[MACE-MPA-0+D3(BJ) (machine-learned potential)] rutile SnO2 (P42/mnm) (remark: without LO-TO splitting): top zone-centre optical mode = 727 cm⁻¹; vs experiment: highest zone-centre phonon = 776 cm⁻¹ (rutile, single crystal, B2g, Raman)
[DFT (PBE)] tetragonal Ba2Sc2MnO6 (No. 139) (remark: doubtful): mean density of states in a window of roughly ±0.4 eV centred on E_F = 0.209 states/eV per atom, spin polarization around the Fermi energy = -45.08 %
[MACE-MPA-0 (machine-learned potential)] InLiO (P4/mmm): second-order elastic constant C44 = 28.69 GPa, Poisson's ratio ν_H in the Hill approximation = 0.310, polycrystalline longitudinal sound velocity = 4.494 km s⁻¹, polycrystalline shear wave velocity = 2.359 km s⁻¹, Debye temperature from elastic wave velocities = 329.2 K
[EAM (force field)] tetragonal Fe2Co3Ni3 (No. 99), -0.5% axial strain in the [001] direction: mean atomic volume = 11 Å3/atom
[DFT (PBEsol)] monoclinic Ti3SiO8 (No. 12): mean atomic volume = 10 Å3/atom
[rev-vdW-DF2] SnSSe (P-3m1) (remark: without LO-TO splitting): top zone-centre optical mode = 314 cm⁻¹
[PBEsol+D3(BJ)] trigonal ordered Ga0.5Al0.5As (No. 156): mean atomic volume = 22 Å3/atom
[DFT (PBE)] hexagonal EuCo3Ag2 (No. 191): magnetic moment = 1.8 μB/atom
[DFT (PBE)] tetragonal CaCu2O2 (No. 141), (001) biaxial strain, ε = -2% (remark: doubtful): mean in-plane stress (negative in compression) = -1.829 GPa
[DFT (PBEsol)] tetragonal TiMoRh3Co3 (No. 99), (001) biaxial strain, ε = +1.6%: calculated band gap E_g = 0.0 eV
[DFT (PBEsol)] CaPd (Pm-3m), on the lattice of CaHg: mean density of states in a window of roughly ±0.2 eV centred on E_F = 0.419 states/eV per atom, free-carrier plasma energy averaged over all directions = 4.462 eV, orientationally averaged ρλ figure of merit = 18.12 10⁻¹⁶ Ω m²
[DFT (LDA)] CrTiZrN3 (P3m1): magnetic moment = 0.3 μB/atom